Computed values

transition-state theory on rev-vdW-DF2//r2SCAN+rVV10 predicts that the reaction Ru(PhEt)(Et-chd) → Ru(PhEt)* + Et-chd (with further changes of bonds; Ru(PhEt)(Et-chd) = (1-ethyl-1,4-cyclohexadiene)(ethylbenzene)ruthenium) on amorphous SiO2 with 4.1 OH per nm² (1.45 nm² cell, gas at 10 Pa) (remark: this method missed its lab check on sticking probabilities; a higher saddle may lie on the way; a lower path may exist; one patch of a glass that a learned potential made; other bonds change too; the products lie above the transition state; the slab has a lower form) has a log10 of the reactive sticking coefficient at 250 °C of -10.0.
detailed balance with unit sticking on RPBE//rev-vdW-DF2 gives adsorbed HF on Si-terminated Mo5Si3(110) (remark: the same calculation in rev-vdW-DF2 missed its lab check on binding energies) a log10 of the desorption rate constant in s⁻¹ at 200 °C of 13.4, a log10 of the desorption rate constant in s⁻¹ at 300 °C of 13.4 and a log10 of the desorption rate constant in s⁻¹ at 400 °C of 13.3.
optB88-vdW//rev-vdW-DF2 gives AlI3(ads) on IrAl(110) with Al/Ir termination (remark: the same calculation in rev-vdW-DF2 missed its lab check) an energy of adsorption (negative = exothermic) of -3.19 eV and a formation energy relative to Al(s), HI(g) and H2(g) of -6.14 eV.
HSE06 ΔSCF on r2SCAN+rVV10 geometries gives a C atom (in C3H9Si; bonded to 3 H and Si; one of 3 alike) of reacted SiMe3Cl (split into C3H9Si (on O) and Cl (on Zr)) on bare monoclinic-phase ZrO2 (-111) substrate (surface concentration Γ = 0.75 nm⁻²) (remark: its lab check passed, but had no case like this; other products may be lower) a C 1s binding energy (referenced to the vacuum level of the adsorbate-free surface, calibrated to one measured line) of 289.43 eV.
PBEsol ΔSCF on r2SCAN+rVV10 geometries predicts that a Si atom (bonded to O and 3 C) of intact adsorbed SiMe3(OMe) on bare CoSi2(111) slab whose topmost trilayer is Si–Co–Si (surface concentration Γ = 0.91 nm⁻²) (remark: not checked against measurements; the hole is probably overscreened in this small cell) has a core-level Si 2p3/2 binding-energy shift (relative to Si bonded to O and 3 C in gaseous SiMe3(OMe), after adding the adsorbate-free surface's work function) of 0.41 eV.
HSE06 + Boltzmann transport with a constant mean free path predicts that BaPbZn (P63/mmc) (r²SCAN geometry) (remark: not checked against measurements; its Fermi surface is small, so slight doping could change this greatly) has an orbital magnetoresistance with the field perpendicular to the current (three-axis average, field × mean free path = 100 T nm) of 4.4 %, an orbital magnetoresistance with the field perpendicular to the current (three-axis average, field × mean free path = 1000 T nm) of 150 %, an orbital contribution to the longitudinal magnetoresistance at Bλ = 100 T nm, averaged over x, y and z of 0.49 % and an orbital contribution to the longitudinal magnetoresistance at Bλ = 1000 T nm, averaged over x, y and z of 4.3 %.
RPBE on r2SCAN geometries predicts that a single interstitial Pd atom in a-Ta2N (largest-void insertion with ionic relaxation, mean of the per-site values) (remark: not checked against measurements; a learned potential made the glass; the glass settled further at some sites) has an E_sol (ref. bulk Pd) of -0.42 eV.
r2SCAN+rVV10 gives P21/c-HfO2 (-1% biaxial strain relative to the polar phase's (101) plane, lowest-energy orientation for this phase) (remark: the monoclinic phase is strongly distorted) a Bader charge of Hf (average) of 2.73 e and a Bader charge of O (average) of -1.37 e.
r2SCAN on HSE06 geometries predicts that a defect pair of the N interstitial and the C interstitial in silicon (charge 0, spin 1/2, about Cs symmetry, nucleus: Si with 4 Si at 2.32 to 2.36 Å, 3.42 Å from the atom with the most spin, mean of 2 alike) has a Voronoi spin population of the atom of 0.037 electrons.
transition-state theory on RPBE//r2SCAN+rVV10 gives the reaction Sn (adatom) + Sb (top layer) → Sn (top layer) + Sb (adatom) (an adatom's exchange into the top layer) on clean 2×1 Si(001) with all top-layer sites occupied by antimony (2.36 nm² surface cell) (remark: not checked against measurements; a spin crossing wasn't calculated; the path was followed in a higher electronic state) a log10 of the rate coefficient for crossing the barrier, in s⁻¹, at 400 °C of 5.0, a log10 of the rate coefficient for crossing the barrier, in s⁻¹, at 600 °C of 6.7, a log10 of the rate coefficient for crossing the barrier, in s⁻¹, at 800 °C of 7.8 and a log10 of the rate coefficient for crossing the barrier, in s⁻¹, at 1000 °C of 8.5.
DFT (PBEsol) predicts that polar orthorhombic (Pca21) ZrO2 with Ba on 3.12% of the cation sites and compensating vacancies on 1.56% of the O sites (coherently strained (111) film, 0% biaxial, disorder represented by one Zr31BaO63 quasirandom cell, single ferroelectric domain, 1-axis long, 3-axis parallel to the fluorite-referenced polarization) (remark: not checked against measurements) has a piezoelectric charge constant d33,f of a clamped film, perpendicular to the film plane of -2.79 pm/V.
r2SCAN + transition-state theory with r2SCAN vibrations gives interstitial Mo in Al8Mo3 (C2/m) (β = 101°) (remark: this method missed its lab check on diffusion in compounds; its lowest form is Mo on Al's site plus Al interstitial; a lower path may exist; the path runs obliquely to this direction) a log₁₀ of the defect's own diffusivity parallel to c (cm²/s, not multiplied by defect concentration) at 300 °C of -12.4.
RPBE//rev-vdW-DF2 predicts that tungsten diiodide (Cmce) (remark: not checked against measurements) has a Gibbs formation energy at 200 °C under 1 bar I2, from solid W, harmonic phonons of 0.083 eV per atom, a Gibbs formation energy at 300 °C under 1 bar I2, from solid W, harmonic phonons of 0.137 eV per atom and a Gibbs formation energy at 400 °C under 1 bar I2, from solid W, harmonic phonons of 0.190 eV per atom.
r2SCAN-D4//ωB97X-D3(BJ) gives the gas-phase ion-pair dissociation e⁻ + GaHCl → GaCl⁺ + H⁻ + e⁻ (remark: not checked against measurements) a thermochemical threshold at 0 K of 10.27 eV.
scalar-relativistic r2SCAN gives a free pair of neutral molybdenum and lanthanum atoms (lowest electronic state located, positive if the negative end points away from La) an electric dipole moment at an internuclear distance of 0.8 Å of 1.49 D, an electric dipole moment at an internuclear distance of 0.9 Å of 0.05 D, an electric dipole moment at an internuclear distance of 1 Å of 1.42 D, an electric dipole moment at an internuclear distance of 1.1 Å of 1.25 D, an electric dipole moment at an internuclear distance of 1.2 Å of 1.27 D and an electric dipole moment at an internuclear distance of 1.3 Å of 0.84 D.
harmonic transition-state theory on RPBE//rev-vdW-DF2 predicts that the reaction TiCl* + H* → Ti* + HCl* on Si-terminated C49-TiSi2(021) (axes a < c < b) has a log10 of the forward rate coefficient in s⁻¹ per surface site at 200 °C, for unit coverages of the reactants of -13.1, a log10 of the forward rate coefficient in s⁻¹ per surface site at 300 °C, for unit coverages of the reactants of -8.5, a log10 of the forward rate coefficient in s⁻¹ per surface site at 400 °C, for unit coverages of the reactants of -5.2 and a log10 of the reverse rate constant in s⁻¹ at 300 °C, per site at unit coverages of 10.0.